Simulation summary

[DFT (PBEsol)] TiMo11 (Cmmm): elastic-constant Debye temperature TD = 461.8 K
[PET-OMat-S (machine-learned potential)] HfV8Mo2W (P3m1): elastic-constant Debye temperature TD = 361.2 K
[PET-OMAD-S (machine-learned potential)] Ag7AuGe2Sb (Cm): elastic-constant Debye temperature TD = 175.0 K
[r2SCAN meta-GGA] Sr4AgAu3Bi4 (P-43m): elastic-constant Debye temperature TD = 154.6 K
[DFT (PBEsol)] ZrSc3Co8Al4 (Pm-3m): elastic-constant Debye temperature TD = 476.8 K
[PET-MAD-S 1.6 (machine-learned potential)] silver antimony sulfide (AgSbS2) (Pnma): elastic-constant Debye temperature TD = 167.8 K
[DFT (PBEsol)] CoZnSn (Ama2): elastic-constant Debye temperature TD = 320.9 K
[DFT (PBEsol)] Hf2Co3Si4 (P2_1/c): elastic-constant Debye temperature TD = 497.1 K
[DFT (PBEsol)] CaYZn4 (Immm): elastic-constant Debye temperature TD = 313.6 K
[MACE-MPA-0 (machine-learned potential)] Lu4ZrTi3O14 (R-3m): elastic-constant Debye temperature TD = 527.0 K
[MACE-MPA-0 (machine-learned potential)] Pd6AgGa2 (Fmmm): elastic-constant Debye temperature TD = 258.2 K
[DFT (PBEsol)] TiCoGe (Pnma): elastic-constant Debye temperature TD = 474.9 K
[DFT (PBEsol)] FrLuS2 (P6_3/mmc): elastic-constant Debye temperature TD = 222.3 K
[r2SCAN meta-GGA] Cs2PtIClBr2 (Pm): elastic-constant Debye temperature TD = 108.2 K
[DFT (PBEsol)] Sc2ZnAl (P4/mmm): elastic-constant Debye temperature TD = 431.1 K
[MEAM (force field)] CrMn3Ni2 (Amm2): elastic-constant Debye temperature TD = 377.4 K
[SevenNet-l3i5 (machine-learned potential)] NbMoAl2 (P4mm): elastic-constant Debye temperature TD = 387.9 K
[PET-OMAD-S (machine-learned potential)] MgPb7S8 (C2/m): elastic-constant Debye temperature TD = 215.6 K
[DFT (PBEsol)] K4AuCuP2 (C2/m): elastic-constant Debye temperature TD = 204.2 K